At the SevenNet-0 (machine-learned potential) level, Ba incorporated on the Sr sublattice (Ba_{Sr}) in SrAl₂Si₂ (No. 164) (site fraction 1/6) shows an energy of substitution of 0.02 eV.

At the LDA level, N incorporated on the O sublattice (N_{O}) (site 1 of 8) in HfTi₃O₈ (No. 8) (site fraction 1/24) (remark: doubtful: it includes the strain energy of another functional's geometry) shows an energy of substitution of 5.73 eV.

According to r²SCAN, Te incorporated on the S sublattice (Te_{S}) in CdZnSSe (No. 156) (site fraction 1/9) has an energy of substitution of 0.49 eV.

According to PBE, Ti incorporated on the Hf sublattice (Ti_{Hf}) (site 4 of 5) in Hf₅NbCN₅ (No. 156) (site fraction 1/15) has an energy of substitution of 0.22 eV.